CuInSnSe4(211) (space group Imma, no. 74) by r²SCAN (remark: perhaps lowered by a distortion) -> surface energy γ 0.35 J m⁻²
TiSi2O6 (space group C2), (001) surface by r²SCAN -> surface energy γ 0.58 J m⁻²
Ta2Be3Zn(10-10) (space group P63/mmc, no. 194) by r2SCAN+rVV10 -> surface energy γ 2.94 J m⁻²
NaCu2PSe4(112) (space group I-42m, no. 121) by r²SCAN -> surface energy γ 0.30 J m⁻²
Cu2SiS3(10-2) (space group P21/c, no. 14) by r²SCAN -> surface energy γ 0.37 J m⁻²
InAsTe3(001) (space group P21/m, no. 11) by r²SCAN (remark: perhaps lowered by a distortion) -> surface energy γ 0.07 J m⁻²
Mg8In(001) (space group C2/m, no. 12) by r²SCAN -> surface energy γ 0.54 J m⁻²
Ta5W(20-1) (space group C2/m, no. 12) by r2SCAN+rVV10 -> surface energy γ 3.06 J m⁻²
WSi(221) (space group P213, no. 198) by r²SCAN -> surface energy γ 2.57 J m⁻²
Rb2S2(21-30) (space group P-62m, no. 189) by r2SCAN+rVV10 -> surface energy γ 0.36 J m⁻²
ZrWMo(103) (space group Imma, no. 74) by r²SCAN -> surface energy γ 2.90 J m⁻²
Pd8GaSn2(101) (space group P4/mmm, no. 123) by r²SCAN -> surface energy γ 1.44 J m⁻²
Sc6Ir2O (space group P21/c), (110) surface by r²SCAN -> surface energy γ 1.48 J m⁻²
Ba2NiUO6(110) (space group Fm-3m, no. 225) by r2SCAN+U -> surface energy γ 0.97 J m⁻²
Zr4Pt2N(100) (space group Fd-3m, no. 227) by r2SCAN+rVV10 -> surface energy γ 2.35 J m⁻²
AuInSe2(100) (space group I-42d, no. 122) by r²SCAN (remark: perhaps lowered by a distortion) -> surface energy γ 0.13 J m⁻²
ZnHPO4·H2O (space group P1), (10-1) surface by r2SCAN+rVV10 -> surface energy γ 0.53 J m⁻²
YPtAs(10-13) (space group P63/mmc, no. 194) by r2SCAN+rVV10 -> surface energy γ 1.46 J m⁻²
Sc4Os7Ge6(111) (space group Im-3m, no. 229) by r²SCAN -> surface energy γ 1.79 J m⁻²
RhSbTe(210) (space group P213, no. 198) by r²SCAN -> surface energy γ 1.10 J m⁻²
V5Cr(150) (space group Cmmm, no. 65) by r2SCAN+rVV10 -> surface energy γ 2.92 J m⁻²
MgZnGe2As4 (space group I-4), (101) surface by r2SCAN+rVV10 -> surface energy γ 0.82 J m⁻²
LaNiIn4 (space group Cmcm), (100) surface, no spin by r2SCAN+rVV10 -> surface energy γ 1.08 J m⁻²
Sr2ZrNb4O9 (space group P4/mmm), (100) surface by r²SCAN -> surface energy γ 1.34 J m⁻²
Ag2ZnSnS4 (space group I-4), (101) surface by r²SCAN -> surface energy γ 0.40 J m⁻²
V6CoNi(312) (space group Pm-3, no. 200), no spin by r²SCAN -> surface energy γ 3.15 J m⁻²
Mn2BeB2(041) (space group Cmmm, no. 65) by r²SCAN -> surface energy γ 2.32 J m⁻²
Tb2Co3Ge5 (space group Ibam), (010) surface by r²SCAN -> surface energy γ 1.21 J m⁻²
Pb2HfZrO6(01-12) (space group R3, no. 146) by r²SCAN -> surface energy γ 1.10 J m⁻²
Sr2CaSb2(010) (space group Ibam, no. 72) by r2SCAN+rVV10 -> surface energy γ 0.51 J m⁻²
ZnAlON(110) (space group Pmc21, no. 26) by r²SCAN -> surface energy γ 1.80 J m⁻²
V5Ge3C(11-22) (space group P63/mcm, no. 193) by r²SCAN -> surface energy γ 1.84 J m⁻²